Relaxed structures from a DFT study of Ti on Hf's site next to a vacancy of Si in HfSiO4 (I41/amd)

They can include metastable forms and reference structures, such as a clean host or a free molecule. Learned potentials proposed many of the starting structures, and made any amorphous part.

A periodic cell (Hf29O120Si29Ti, charge -3, net moment 1 μB), relaxed in r2SCAN:
179
Lattice="9.8719 3.2906 8.956 3.2906 -9.8719 -8.956 -3.2906 9.8719 -8.956" pbc="T T T"
O -0.005 1.242 -16.022
Si -0.006 0.039 -14.935
O 1.176 -3.289 -14.531
O 1.205 0.053 -13.857
Hf 3.293 0.05 -13.436
Si -0.004 3.278 -13.437
O 3.293 -1.983 -13.219
O 3.31 2.111 -13.017
O 0 4.498 -12.363
O -0.006 2.074 -12.343
Si 3.297 3.315 -11.937
O 2.08 -0.001 -11.54
O 4.509 -0.001 -11.538
O -2.075 6.585 -11.505
O 1.996 -3.246 -10.927
O 4.581 -3.247 -10.929
O 2.078 3.296 -10.875
O 4.511 3.295 -10.863
Si 3.287 -6.527 -10.467
Si 3.294 -0.041 -10.459
Hf -0.01 3.284 -10.465
Hf 6.588 3.295 -10.449
O 6.599 -1.193 -10.037
O 0.003 1.208 -10.034
O 6.582 1.227 -10.025
O -0.002 5.356 -10.028
Ti 3.289 -3.279 -9.74
O 3.292 -7.752 -9.391
O 3.288 -5.3 -9.404
O 3.293 -1.261 -9.395
O 3.297 1.188 -9.399
O 3.304 5.347 -9.375
Hf 3.297 -9.828 -8.951
Si 6.585 0.008 -8.952
Hf 3.289 3.255 -8.957
Si 0 6.568 -8.935
O 1.227 -3.291 -8.557
O 5.349 -3.289 -8.56
O 1.211 3.234 -8.578
O 5.371 3.28 -8.539
O 7.797 3.302 -8.537
O 5.37 -6.575 -7.874
O 1.214 -0.011 -7.88
O 5.372 0.005 -7.877
O 7.799 0.01 -7.876
O -1.235 6.571 -7.897
O 1.235 6.561 -7.898
Hf 3.285 -6.491 -7.473
Si 6.526 -3.285 -7.477
Hf 3.291 -0.085 -7.464
Si -0.012 3.225 -7.513
Si 6.583 3.292 -7.462
Hf 3.273 6.568 -7.449
O 3.297 2.052 -7.068
O 3.295 4.479 -7.058
O 9.863 2.103 -7.043
O 3.291 -4.6 -6.868
O 3.297 -1.982 -6.873
O -0.005 4.463 -6.503
O 6.556 -4.497 -6.38
O 6.557 -2.073 -6.38
O -0.015 2.032 -6.429
O 6.593 2.079 -6.386
O 6.572 4.507 -6.389
O 0.004 8.643 -6.363
Hf 6.571 -6.564 -5.973
Si 3.292 -3.289 -5.973
Hf 6.581 -0.002 -5.967
Si 3.296 3.259 -5.984
Hf 6.578 6.592 -5.97
Hf 0.013 0.007 -5.948
Hf -0.001 6.46 -5.828
O 2.112 6.568 -5.575
O 4.519 -6.631 -5.529
O 2.073 0.045 -5.527
O 8.643 0 -5.546
O 4.526 0.053 -5.522
O 8.639 6.529 -5.53
O 4.515 6.574 -5.546
O 2.081 -3.288 -4.855
O 4.503 -3.286 -4.854
O 8.639 -3.29 -4.908
O 2.089 3.263 -4.909
O 4.514 3.27 -4.908
O 8.649 3.319 -4.902
O 2.092 9.91 -4.896
Hf 6.564 -3.277 -4.478
Si 3.297 0.015 -4.469
Si 9.869 0.003 -4.466
Hf 6.577 3.294 -4.476
Hf -0.004 3.404 -4.506
Si 3.291 6.577 -4.465
O -0.003 5.306 -4.216
O 6.586 -5.346 -4.055
O -0.011 1.21 -4.065
O 6.557 5.366 -4.054
O 6.569 7.799 -4.057
O 6.585 -1.206 -4.048
O 6.597 1.223 -4.047
O 9.865 -5.364 -3.402
O 3.291 -1.205 -3.392
O 9.838 -1.22 -3.409
O 3.298 1.217 -3.377
O 9.837 1.237 -3.422
O 3.321 5.354 -3.408
O 3.322 7.813 -3.421
Hf 3.292 -3.291 -2.985
Hf 9.881 -3.271 -2.994
Si 0.004 0.019 -2.983
Si 6.595 0.008 -2.97
Hf 3.271 3.301 -2.99
Hf 9.875 3.278 -2.987
Si 6.558 6.584 -2.981
Hf 3.295 9.859 -2.989
O 7.796 -3.296 -2.567
O 11.932 -3.28 -2.57
O 1.222 3.3 -2.571
O 5.361 3.281 -2.571
O 7.79 3.302 -2.568
O 5.369 9.89 -2.565
O 5.368 -3.289 -2.548
O 1.216 0.013 -1.897
O 5.368 -0.001 -1.904
O 7.795 0.004 -1.886
O 5.361 6.588 -1.893
O 7.788 6.586 -1.926
Si 6.59 -3.301 -1.483
Hf 3.297 -0.008 -1.481
Si 6.573 3.29 -1.495
Si 6.577 9.891 -1.482
Hf 9.936 0 -1.447
Hf 3.222 6.583 -1.449
O 9.868 -4.513 -1.068
O 3.291 -2.085 -1.065
O 9.851 -2.09 -1.077
O 3.291 2.063 -1.056
O 9.854 2.087 -1.084
O 3.303 4.489 -1.078
O 6.593 -2.085 -0.409
O 6.573 2.077 -0.417
O 6.571 4.504 -0.419
O 6.569 8.669 -0.417
O 6.573 11.111 -0.413
Si 9.866 -3.294 0.003
Hf 6.608 -0.008 0.004
Si 3.29 3.288 0.004
Si 9.872 3.286 0.003
Hf 6.55 6.59 -0.01
O 2.084 -0.008 0.433
O 4.513 -0.018 0.429
O 8.641 6.531 0.374
O 8.652 0.006 0.461
O 4.505 6.583 0.455
O 8.653 -3.296 1.081
O 11.079 -3.288 1.077
O 4.506 3.295 1.081
O 8.65 3.28 1.07
Si 3.301 -0.021 1.513
Si 9.924 0.006 1.485
Hf 6.585 3.293 1.492
Hf 6.598 9.888 1.506
O 6.588 -1.214 1.917
O 6.581 1.219 1.907
O 6.574 5.363 1.905
O 6.577 7.795 1.899
O 9.893 -1.21 2.577
O 3.303 1.221 2.562
O 9.895 1.215 2.584
Si 6.593 0.006 2.985
Si 6.566 6.583 2.977
O 5.364 3.298 3.405
O 7.791 3.281 3.401
O 7.774 6.571 4.049
O 7.809 0.011 4.057
Hf 9.893 0.006 4.478
Si 6.581 3.294 4.479
O 9.877 2.072 4.919
O 6.588 2.081 5.558
O 8.661 3.305 7.055
